Calculated properties

Calculations on (NH4)2CrCl5·H2O in Pnma, No. 62 with hybrid DFT (HSE06) yield a calculated band gap of 4.11 eV.
Calculations on Al4Au4Sr3 in Immm, No. 71 with DFT (r2SCAN) yield a calculated band gap of 0.00 eV.
With DFT (r2SCAN), we obtain for CuLiNa3TeO6 in C2, No. 5 a calculated band gap of 1.25 eV.
Calculations on C16H13NO3 in P-1, No. 2 with r²SCAN+rVV10 yield a calculated band gap of 1.95 eV.
Calculations on CeTeI in Pmmn, No. 59 with hybrid DFT (HSE06) yield a calculated band gap of 2.59 eV.
With hybrid DFT (HSE06), we obtain for V2LaRb3O8 in P21/m, No. 11 a calculated band gap of 5.33 eV.
With GW (G0W0 from r²SCAN), we obtain for MgKBO3 in P213, No. 198 a calculated band gap of 7.95 eV.
Calculations on gadolinium oxycarbodiimide in P-3m1, No. 164 with hybrid DFT (HSE06) yield a calculated band gap of 5.11 eV.
Calculations on Ru6Hf2B in Fm-3m, No. 225 with DFT (r2SCAN) yield a calculated band gap of 0.00 eV.
With r²SCAN+U, we obtain for Fe3SbP4O16 in Pm, No. 6 a calculated band gap of 0.00 eV.
Calculations on MgCoP2O7 in P21/c with hybrid DFT (HSE06) yield a calculated band gap of 4.92 eV.
With hybrid DFT (HSE06), we obtain for Hf2LiN3 in Cmcm, No. 63 a calculated band gap of 1.54 eV.